DFT results

* HfSSe, atomically thin sheet: DFT-r2SCAN (remark: doubtful) IP 6.1 eV
* wurtzite CdTe (space group P63mc), (10-10) surface, 16.2 Å film: DFT-PBE IP 5.3 eV; vs lab value: CdTe (phase not stated): ionisation energy 5.78 eV (photothreshold)
* ordered Sc<sub>0.5</sub>Al<sub>0.5</sub>N (space group #12), (010) surface, 4.5 Å film: DFT-PBEsol IP 3.8 eV
* β-PbO, atomically thin sheet, 2 layers: PBE+D3(BJ) IP 4.7 eV
* ZrGeO<sub>4</sub> (space group #65), (010) surface, 13.4 Å film: DFT-PBE IP 7.3 eV
* Si<sub>5</sub>C (space group #119), (100) surface, 3.6 Å film, hydrogen-capped: DFT-PBEsol IP 4.3 eV
* ferroelectric NaNO<sub>2</sub>, (010) surface, 10.8 Å film: DFT-PBE IP 6.3 eV
* ordered ZnS<sub>0.2</sub>Se<sub>0.6</sub>Te<sub>0.2</sub> (space group #44), (010) surface, 4.0 Å film: DFT-PBE IP 5.2 eV